DFT results

| compound | system | functional | remark | bond length O-Si [Å] | bond length O-Hf (to the adsorbate) [Å] |
|---|---|---|---|---|---|
| (101) face of alpha-cristobalite SiO₂ carrying 4.9 hydroxyls per square nanometre as single silanols | surface O atom (bonded to Si, and to Hf of the adsorbate; 0.4 Å below the adsorbate-free surface's top heavy atom) beside the adsorbed product of the step O-Hf(NEtMe)3* + HCOOH → O-Hf(NEtMe)2(O2CH)* + HNEtMe (earlier: Hf(NEtMe)4 binds at O-H and loses NEtMe as HNEtMe), coverage 0.61 per nm² | r²SCAN+rVV10 | the product may have lower forms | 1.61 | 1.96 |